DFT results

O vacancy close to the o-HfO2(100)/a-Al2O3 heterointerface, 0.1 Å into the orthorhombic HfO2 from interface 2, at a site bonded to 1 Al + 2 Hf by HSE06 hybrid DFT (remark: one site in one model; this method missed its lab check) -> isotropic HFCC (177Hf) of the atom with the largest spin population, charge state +1 106.5 MHz
pristine (001) facet of monoclinic-phase HfO2, ordered monolayer of the phosphonic acid C7H9O3P (R-PO(OH)2 → RPO3H* + H*, R = benzyl, H* on a surface anion), 3.79 molecules per nm², 2 per cell by BEEF-vdW on rev-vdW-DF2 geometries (remark: this kind of calculation missed its lab check; such changes were mostly too negative; the surface may rebuild to a lower form; includes a rearrangement of the surface) -> work function shift ΔΦ on coating (vacuum-level step, excluding band bending) -1.45 eV
cubic SiC in F-43m, in tension along [211], other stresses relaxed by r2SCAN meta-GGA -> ε_trans (⊥ load, ⊥ [01-1]) at ε_axial = +15% -1.2 %, ε_trans (⊥ load, ⊥ [01-1]) at ε_axial = +17.5% -1.3 %, ε_trans (⊥ load, ⊥ [01-1]) at ε_axial = +18.8% -1.3 %, ε_trans (⊥ load, ⊥ [01-1]) at ε_axial = +20% -1.3 %
hydroxylated α-cristobalite SiO2(101) (single silanols, 4.9 OH/nm²), reaction O-Hf(OiPr)3* → O-Hf(OH)(OiPr)2* + MeCH=CH2 (alkene elimination; following O-H* + Hf(OiPr)4 → O-Hf(OiPr)3* + iPrOH; the grafted Hf is bonded to one O and one OH of the surface), 1.63 nm² cell by r²SCAN+rVV10 -> post-step minus pre-step surface dipole moment per cell (outward positive, any released gas excluded) -0.02 e Å
AlN, nearest-neighbor Si_Al–Y_Al pair, charge 0, spin 1/2, about C1 symmetry, nucleus: Al with 4 N at 1.88 to 1.90 Å, 5.28 Å from the atom with the most spin by PBEsol on HSE06 geometries (remark: the isotropic part lacks core polarization) -> a_iso(²⁷Al) 33.6 MHz, b(²⁷Al) = (A_∥ − A_iso)/2 0.81 MHz
bare Cr2O3(01-12), reaction Cr* + TiF4(g) → [1 Ti in Cr's place, with 1 F adsorbed]* + CrF3(g) at a top Cr atom (originally bonded to 5 O), 1.32 nm² cell by r²SCAN+rVV10 (remark: not checked against measurements) -> ΔE_rxn of the conversion 1.05 eV
quartz-type GeO2, nearest-neighbor Vac_O–H_i pair, charge +1, C1 symmetry, local vibrational mode: the 3rd highest of 4, a bend or wag of H across its bond to O, in a phonon gap by RPBE at r²SCAN's lattice (remark: its lab check passed, but had no case like this) -> harmonic vibrational wavenumber 707 cm-1
beta-Ga2O3, nearest-neighbor Ca_Ga–Si_Ga pair, charge +1, spin 1/2, on the Ga site with 4 O at a mean 1.84 Å and the Ga site with 6 O at a mean 2.00 Å, about C1 symmetry, nucleus: Si with 4 O at 1.62 to 1.66 Å, part of the defect, 4.82 Å from the atom with the most spin by HSE06 hybrid DFT -> integrated spin magnetization in the atom's Voronoi volume 0.000 electrons